Relaxed structures from a DFT study of the aqueous cleavage of the In-N bond of InF2(H2O)-NHIn(OH)2(H2O) (a cluster model of InN) by F⁻; 3 further explicit waters

They can include metastable forms and fragments. Learned potentials proposed many of the starting structures.

The reactants' complex (3 F, 13 H, 2 In, 1 N and 7 O atoms, charge -1, singlet), relaxed in B3LYP-D4 in a continuum of water:
26
pbc="F F F"
O 1.88 1.965 0.285
In -0.305 1.546 0.879
O -2.385 0.682 1.398
O -0.635 3.518 1.359
N -0.545 0.697 -1.081
In -0.531 -1.526 -1.104
O -2.135 -1.613 0.313
F -1.714 -1.583 -2.839
F -0.195 -3.579 -1.241
F 2.891 -0.132 -0.711
O 0.444 0.241 2.339
O 1.087 -1.572 0.55
O 1.37 -1.24 -2.448
H 2.322 1.14 -0.111
H -2.355 -0.274 0.993
H -1.484 3.599 1.82
H -3.115 1.142 0.956
H 2.435 2.238 1.031
H -2.006 -2.324 0.959
H 0.173 1.055 -1.717
H -0.271 -0.026 2.937
H 0.818 -0.98 1.321
H 1.875 -1.101 0.166
H -1.44 1.003 -1.472
H 1.76 -2.086 -2.719
H 2.058 -0.793 -1.863

The products' complex (3 F, 13 H, 2 In, 1 N and 7 O atoms, charge -1, singlet), relaxed in B3LYP-D4 in a continuum of water:
26
pbc="F F F"
O -1.883 -0.765 0.269
In -0.195 -0.919 1.441
O -0.175 -1.969 3.213
O -0.902 0.954 2.57
N 1.668 0.203 1.07
In 0.027 0.262 -2.576
O 0.234 -1.812 -2.271
F 1.922 0.483 -1.64
F 0.817 0.791 -4.417
F -1.907 -0.028 -3.364
O 0.594 -2.581 0.114
O -0.616 1.944 -1.507
O -0.159 2.839 0.91
H -1.765 -1.303 -0.529
H -0.014 -2.906 3.028
H -0.713 1.749 1.98
H -1.861 0.949 2.72
H -1.563 2.063 -1.674
H -0.548 -2.262 -2.624
H 1.824 0.32 0.046
H 0.474 -2.291 -0.879
H 1.537 -2.775 0.237
H 1.642 1.136 1.49
H 2.475 -0.289 1.462
H -0.332 2.497 -0.026
H -0.583 3.708 0.954

An intermediate (3 F, 13 H, 2 In, 1 N and 7 O atoms, charge -1, singlet), relaxed in B3LYP-D4 in a continuum of water:
26
pbc="F F F"
O 1.783 -1.735 2.821
In 0.758 -1.049 1.157
O -1.27 -1.586 0.906
O 1.441 -2.413 -0.371
N 1.292 0.627 -0.103
In 0.142 0.867 -1.968
O 0.891 -1.203 -2.538
F -0.801 2.63 -1.231
F -0.907 0.939 -3.762
F 1.741 1.863 -2.894
O -0.018 0.635 2.649
O -1.726 -0.232 -1.224
O -1.566 2.317 1.251
H 2.276 -2.532 2.573
H -1.801 -1.238 1.639
H 1.021 -3.281 -0.279
H 0.242 -1.704 -3.055
H -1.605 -0.766 -0.354
H 1.093 -1.771 -1.689
H 2.275 0.533 -0.377
H -0.611 1.274 2.16
H -0.557 0.272 3.368
H -2.452 0.389 -1.06
H 1.238 1.503 0.423
H -1.269 2.463 0.311
H -1.612 3.2 1.646

The products' complex (3 F, 13 H, 2 In, 1 N and 7 O atoms, charge -1, singlet), relaxed in B3LYP-D4 in a continuum of water:
26
pbc="F F F"
O -1.042 0.279 -1.74
In -0.567 1.865 -0.457
O -1.713 3.585 -0.357
O 1.693 -0.941 0.147
N 0.888 2.872 -1.91
In 0.377 -2.644 0.886
O -1.012 -2.101 -0.81
F 1.354 -3.842 -0.535
F -0.803 -1.213 1.946
F -0.962 -4.176 1.394
O 1.033 1.443 0.837
O 1.747 -2.91 2.462
O -2.013 0.793 0.991
H -0.512 0.312 -2.551
H -2.504 3.424 0.178
H 1.448 0.005 0.464
H 2.616 -1.083 0.411
H 1.522 -3.717 2.948
H -0.99 -1.139 -1.18
H 1.655 2.247 -2.173
H -0.854 -2.682 -1.57
H 0.718 1.406 1.753
H 1.31 3.705 -1.489
H 0.431 3.172 -2.775
H -2.265 1.356 1.739
H -1.553 -0.013 1.392

A reactant or product on its own (2 F, 7 H, 2 In, 1 N and 4 O atoms, singlet), relaxed in B3LYP-D4 in a continuum of water:
16
pbc="F F F"
O 0.804 2.927 0.76
In -0.358 1.436 -0.021
O -2.125 1.765 -0.997
O 0.964 0.552 -1.537
N -0.626 -0.215 1.356
In 0.046 -2.155 0.717
O 1.174 -1.918 -1.001
F -1.5 -3.438 0.417
F 1.169 -3.042 2.159
H 0.488 3.785 0.436
H -2.077 2.602 -1.483
H -1.624 -0.281 1.587
H 1.851 0.95 -1.537
H -0.151 0.016 2.237
H 0.877 -2.516 -1.705
H 1.088 -0.467 -1.388
